## the reaction Rh(acac)3* + O* → Rh(CH3C(O)CHC(CH2)O)(acac)2* + OH* on Rh(211) precovered with 5.6 O per nm², 1.78 nm² cell, acac: acetylacetonate
harmonic transition-state theory on optB88-vdW//rev-vdW-DF2 results
remark: the same calculation in rev-vdW-DF2 missed its lab check on clean surfaces' barriers; the layer rearranges into a higher form than its reference, and a lower one may exist; may be too fast, as any rise to the separated fragments isn't counted
log10 of the forward rate constant in site⁻¹ s⁻¹ at 200 °C and unit coverages: 0.7
log10 of the forward rate constant in site⁻¹ s⁻¹ at 300 °C and unit coverages: 2.6
log10 of the forward rate constant in site⁻¹ s⁻¹ at 400 °C and unit coverages: 4.1

## reaction Ru(tmm)(CO)3* → Ru(tmm)(CO)2* + CO* on Ru(10-15) precovered with 2.4 tmm per nm², 1.69 nm² cell, tmm: trimethylenemethane
harmonic transition-state theory on rev-vdW-DF2 results
remark: this method missed its lab check on clean surfaces' barriers; a ligand is bound by another atom than usual; may be too fast, as any rise to the separated fragments isn't counted
log10 of the forward rate constant in s⁻¹ at 200 °C: 12.4
log10 of the forward rate constant in s⁻¹ at 300 °C: 12.5
log10 of the forward rate constant in s⁻¹ at 400 °C: 12.6